Calculated properties

The (110) surface plane of FeKCs2F6 double perovskite (terminated by 2 F, with Cs2KFeF2 beneath, from the bulk band edges) was studied in hybrid DFT (HSE06), where its VBM depth below vacuum equals 8.20 eV.
Within r2SCAN+rVV10 with HSE06 band edges, the point defect Y_Rb in ScYRb2Te4 (space group P2/m, no. 10) (1e position (0.5, 0.5, 0), grown under conditions most conducive to this defect) is found to have an E_form at the VBM (q = +2) of -0.68 eV, an E_form at the VBM (q = +1) of 0.47 eV and an E_form at the VBM (q = 0) of 2.19 eV.
The (111) surface of cubic La2O3 (space group Ia-3) (ending in 3 O over 3 O and 3 O) was studied in DFT (r2SCAN), where its outward displacement of the outermost O atoms relative to the slab centre equals -0.16 angstrom.
The (001) surface plane of Ga3Ru2La2 (space group P-1, no. 2) (terminated by half a plane of Ga, with Ru beneath) was studied in DFT (r2SCAN), where its WF equals 3.85 eV.